First-principles data

r2SCAN ΔSCF predicts that a Hf atom (bonded to 7 O at 2.08 to 2.83 Å; 2.3 Å from the defect's centre; 3.0 Å into the amorphous HfO2 from the electrode's outer plane) at an O vacancy (4.3 Å into the amorphous HfO2 from the electrode's outer plane) in a stack of amorphous HfO2 between TiN(001) electrodes (remark: atoms' shifts narrowly missed their lab check; one small model of the interface; the stack has a lower, rebuilt form; a final state screened by an electron from the metal, up to 1 eV under the poorly screened one; the oxide's binding energies are probably too high) has a Hf 4f BE shift vs. HfF4(g) (solid from EF, gas from E_vac) of -8.13 eV.